First-principles data

Task: estimate the r²SCAN+rVV10 result for a Cl atom (bonded to Sn; Cl-Sn 2.33 Å; one of 3 alike) of intact adsorbed SnCl4 on Si(100)-(2×1) with every dimer capped by one OH and one H, the OH groups aligned on one side of the row (adsorbed at an areal density of 0.85/nm²) (remark: the surface is metastable, as it has a lower form; at best metastable, as a reacted form is lower).
Answer: height h above the top non-H atom of the adsorbate-free slab 2.7 Å

Task: estimate the r²SCAN+rVV10 result for a Hf atom (in a molecule with no bond to the surface; bonded to O and 11 C) of intact adsorbed Hf(MeCp)2Me(OMe) on a-SiO2 (4.1 Si-CH3/nm²) (adsorbed at an areal density of 0.69/nm²) (remark: one small patch, and a learned potential made the glass).
Answer: height h above the top non-H atom of the adsorbate-free slab 2.1 Å

Q: What does r²SCAN+rVV10 give for an O atom (bonded to C; O-C 1.14 Å; one of 2 alike) of intact adsorbed dicobalt hexacarbonyl tert-butylacetylene on clean (111) surface of iridium (adsorbed at an areal density of 0.63/nm²) (remark: partly dissociated, with a bond stretched by over 18%; at best metastable, as a reacted form is lower)?
A: The height h above the top non-H atom of the adsorbate-free slab is 4.9 Å.

Task: estimate the r²SCAN+rVV10 result for a C atom (in CH3Ga; bonded to 3 H and Ga) of the adsorbed product of the step O-H* + O-GaMe2* → (O)2GaMe* + CH4 (earlier: GaMe3 binds at O-H and loses Me as CH4) on OH-terminated amorphous InGaZnO4 (6.9 OH nm⁻²) (adsorbed at an areal density of 0.86/nm²) (remark: one small patch, and a learned potential made the glass; the surface is metastable, as it has a lower form; the product may have lower forms).
Answer: height h above the top non-H atom of the adsorbate-free slab 0.8 Å